- regular O site near the SiO2/Si(110) interface, 1.0 Å into the amorphous SiO2 from interface 2, total charge +1, reaction: H in a bond of the channel → H on the interface's O: HISS + transition-state theory with a kT/h prefactor (remark: one path at one site in one model; may include a change elsewhere in the stack; not checked against measurements) log10 of the zero-point-corrected forward rate per second (at 125 °C) -8.4, log10 of the zero-point-corrected forward rate per second (at 400 °C) 0.5, log10 of the zero-point-corrected reverse rate per second (at 125 °C) -9.0, log10 of the zero-point-corrected reverse rate per second (at 400 °C) 0.2